First-principles data

crystal; symmetry; method; mass per unit volume [g/cc]; formation energy with respect to competing phases [meV per atom]; E_coh per atom [eV per atom]; total DOS at the Fermi energy [per eV per atom]
NbSrTe5W; P2_1/m; r²SCAN; 6.79; 84; 4.12; 0.12